r2SCAN with HSE06 band edges gives a nickel interstitial defect in monoclinic Al7BN8 in Cm (ordered alloy, at the chemical-potential limit that minimizes the defect formation energy, μ_Ni = 0 eV referenced to the element) (remark: a lower state may be missing; an unsure finite-size correction; not checked against measurements) a formation energy with Fermi level at valence band top (charge +4) of -0.68 eV and a formation energy with Fermi level at valence band top (charge +3) of -0.41 eV.
r2SCAN with HSE06 band edges gives a scandium substitutional on indium in InN (Δμ_Sc = -4.17 eV, Δμ_In = 0 eV, relative to the elemental phases) (remark: an unsure finite-size correction; not checked against measurements) a formation energy with Fermi level at valence band top (charge 0) of 0.66 eV and a formation energy with Fermi level in mid gap of 0.66 eV.
r2SCAN+rVV10 with HSE06 band edges predicts that a molybdenum substitutional on magnesium in tetragonal ordered Mg0.5Zn0.5Se in P-4m2 (alloy with ordered site occupancies, growth conditions best suited to forming the defect, μ_Mo − μ_Mo(elemental) = 0 eV, μ_Mg − μ_Mg(elemental) = -1.81 eV) (remark: an unsure finite-size correction; not checked against measurements) has a formation energy with Fermi level at valence band top (charge +4) of 0.59 eV and a formation energy with Fermi level at valence band top (charge +3) of 0.03 eV.
HSE06 predicts that a platinum interstitial defect in trigonal LiNbO3 (atoms exchanged with reservoirs of the pure elements) (remark: a lower state may be missing; an unsure finite-size correction; the guest may have taken a host atom's site; a hybrid suits this metal reservoir poorly; not checked against measurements) has a formation energy with Fermi level at valence band top (charge +6) of -9.78 eV.
r2SCAN with HSE06 band edges + a polaron self-interaction correction predicts that a barium substitutional on zirconium in tetragonal ZrSiO4 in I41/amd (dopant-favourable growth limit, (Δμ_Ba, Δμ_Zr) = (-5.82, -9.04) eV with respect to the elements) (remark: not checked against measurements) has a formation energy with Fermi level at valence band top (charge -1) of 8.39 eV.
r2SCAN with HSE06 band edges predicts that an iron substitutional on aluminum in cubic ordered In0.25Al0.75P in P-43m (alloy with ordered site occupancies, growth conditions best suited to forming the defect, μ_Fe − μ_Fe(elemental) = -0.14 eV, μ_Al − μ_Al(elemental) = -0.74 eV) (remark: not checked against measurements) has a formation energy with Fermi level at valence band top (charge 0) of 1.49 eV, a formation energy with Fermi level at valence band top (charge -1) of 2.82 eV, a formation energy with Fermi level at valence band top (charge -2) of 5.40 eV and a formation energy with Fermi level in mid gap of 1.49 eV.
r2SCAN with HSE06 band edges gives a gold substitutional on lead in tetragonal perovskite PbTiO3 (dopant-favourable growth limit, (Δμ_Au, Δμ_Pb) = (0, -1.59) eV with respect to the elements) (remark: not checked against measurements) a formation energy with Fermi level at valence band top (charge +1) of 1.35 eV, a formation energy with Fermi level at valence band top (charge -1) of 3.73 eV and a formation energy with Fermi level in mid gap of 2.21 eV.
r2SCAN+rVV10 with HSE06 band edges predicts that N on Se's site in Ge4SeS3 in P-1 (an ordered alloy, in the growth that favours it most, with chemical potentials relative to the elements of -1.03 eV for N and -0.48 eV for Se) (remark: not checked against measurements) has a formation energy with Fermi level at valence band top (charge 0) of 2.36 eV, a formation energy with Fermi level at valence band top (charge -1) of 2.56 eV and a formation energy with Fermi level in mid gap of 1.75 eV.
r2SCAN with HSE06 band edges + a polaron self-interaction correction predicts that a gadolinium substitutional on germanium in alpha-quartz GeO2 (dopant-favourable growth limit, (Δμ_Gd, Δμ_Ge) = (-8.48, -3.08) eV with respect to the elements) (remark: not converged with the cell's size; the guest's 4f shell is frozen; not checked against measurements) has a formation energy with Fermi level at valence band top (charge 0) of 3.79 eV.
r2SCAN with HSE06 band edges + a hydrogenic model with r2SCAN's band mass predicts that B on Mg's site in MgZn7Se8 in F-43m (an ordered alloy, in the growth that favours it most, with chemical potentials relative to the elements of -0.17 eV for B and -2.64 eV for Mg) (remark: not checked against measurements) has a formation energy with Fermi level at valence band top (charge 0) of 2.27 eV.
r2SCAN with HSE06 band edges predicts that Y on Zn's site in zinc-blende ZnS in F-43m (in the growth that favours it most, with chemical potentials relative to the elements of -3.08 eV for Y and 0 eV for Zn) (remark: not checked against measurements) has a formation energy with Fermi level at valence band top (charge +1) of -0.46 eV, a formation energy with Fermi level at valence band top (charge -1) of 6.33 eV and a formation energy with Fermi level in mid gap of 1.23 eV.
HSE06 predicts that a manganese substitutional on titanium in tetragonal BaTiO3 in P4mm (atoms exchanged with reservoirs of the pure elements) (remark: the perfect host is probably unstable at 0 K; a hybrid suits this metal reservoir poorly; not checked against measurements) has a formation energy with Fermi level at valence band top (charge +1) of 4.31 eV, a formation energy with Fermi level at valence band top (charge 0) of 4.67 eV, a formation energy with Fermi level at valence band top (charge -1) of 6.16 eV, a formation energy with Fermi level at valence band top (charge -2) of 8.19 eV and a formation energy with Fermi level at valence band top (charge -3) of 11.49 eV.